Computed values

Formula  Method  Remark  Result
a-As26Ge14S60  r2SCAN+rVV10  a learned potential made the glass  harmonic heat capacity (100 K) 0.273 J/(g K); harmonic heat capacity (150 K) 0.355 J/(g K); harmonic heat capacity (200 K) 0.406 J/(g K); harmonic heat capacity (250 K) 0.437 J/(g K); harmonic heat capacity (300 K) 0.457 J/(g K); harmonic heat capacity (400 K) 0.478 J/(g K)
a-Ge21Se68Te11  r2SCAN+rVV10  a learned potential made the glass  harmonic heat capacity (100 K) 0.209 J/(g K); harmonic heat capacity (150 K) 0.249 J/(g K); harmonic heat capacity (200 K) 0.268 J/(g K); harmonic heat capacity (250 K) 0.279 J/(g K); harmonic heat capacity (300 K) 0.285 J/(g K); harmonic heat capacity (400 K) 0.292 J/(g K)
a-Mg0.38Al0.31Si0.2Na0.11O1.3  r2SCAN+rVV10  a learned potential made the glass  harmonic heat capacity (100 K) 0.286 J/(g K); harmonic heat capacity (150 K) 0.468 J/(g K); harmonic heat capacity (200 K) 0.618 J/(g K); harmonic heat capacity (250 K) 0.737 J/(g K); harmonic heat capacity (300 K) 0.830 J/(g K); harmonic heat capacity (400 K) 0.959 J/(g K)
amorphous Al64Y36 oxide  r2SCAN+rVV10  a learned potential made the glass  harmonic heat capacity (500 K) 0.734 J/(g K); harmonic heat capacity (600 K) 0.766 J/(g K)
a-Si0.4Al0.31Hf0.29OxNy (N/(N+O) = 0.13)  r2SCAN+rVV10  a learned potential made the glass  harmonic heat capacity (100 K) 0.161 J/(g K); harmonic heat capacity (150 K) 0.254 J/(g K); harmonic heat capacity (200 K) 0.333 J/(g K); harmonic heat capacity (250 K) 0.398 J/(g K); harmonic heat capacity (300 K) 0.449 J/(g K); harmonic heat capacity (400 K) 0.523 J/(g K)
amorphous Ga21Se79  r2SCAN+rVV10  a learned potential made the glass  harmonic heat capacity (100 K) 0.226 J/(g K); harmonic heat capacity (150 K) 0.269 J/(g K); harmonic heat capacity (200 K) 0.290 J/(g K); harmonic heat capacity (250 K) 0.301 J/(g K); harmonic heat capacity (300 K) 0.308 J/(g K); harmonic heat capacity (400 K) 0.315 J/(g K)
a-As12Se38Te50  r2SCAN+rVV10  a learned potential made the glass  harmonic heat capacity (500 K) 0.240 J/(g K); harmonic heat capacity (600 K) 0.241 J/(g K)
B18Fe66Hf16 metallic glass  r2SCAN meta-GGA  a learned potential made the glass  harmonic heat capacity (500 K) 0.351 J/(g K); harmonic heat capacity (600 K) 0.357 J/(g K)
amorphous Hf50W27Ba23 oxide  r2SCAN+rVV10  a learned potential made the glass  harmonic heat capacity (100 K) 0.138 J/(g K); harmonic heat capacity (150 K) 0.191 J/(g K); harmonic heat capacity (200 K) 0.231 J/(g K); harmonic heat capacity (250 K) 0.261 J/(g K); harmonic heat capacity (300 K) 0.284 J/(g K); harmonic heat capacity (400 K) 0.314 J/(g K)
a-Zr0.91Ta0.09O2.045  r2SCAN+rVV10  a learned potential made the glass  harmonic heat capacity (500 K) 0.514 J/(g K); harmonic heat capacity (600 K) 0.531 J/(g K)
Fe84Sn16 metallic glass  r2SCAN meta-GGA  a learned potential made the glass; some cells are partly ordered  harmonic heat capacity (500 K) 0.368 J/(g K); harmonic heat capacity (600 K) 0.371 J/(g K)
a-Al0.39Si0.31Hf0.21Zr0.09OxNy (N/(N+O) = 0.5)  r2SCAN+rVV10  a learned potential made the glass  harmonic heat capacity (500 K) 0.584 J/(g K); harmonic heat capacity (600 K) 0.615 J/(g K)